{"formula": "La2Pd6SbP", "sg": "#59", "xc": "DFT-r2SCAN", "resistivity times mean free path along worst axis [×10⁻¹⁶ Ω m²]": 28.3}
{"formula": "CoAuAl2", "sg": "#123", "xc": "DFT-r2SCAN", "resistivity times mean free path along worst axis [×10⁻¹⁶ Ω m²]": 35.2}
{"formula": "Y3Rh2Sn7", "sg": "#65", "xc": "DFT-r2SCAN", "resistivity times mean free path along worst axis [×10⁻¹⁶ Ω m²]": 40.7}
{"formula": "CaCoSn2", "sg": "#63", "xc": "DFT-r2SCAN", "resistivity times mean free path along worst axis [×10⁻¹⁶ Ω m²]": 69.1}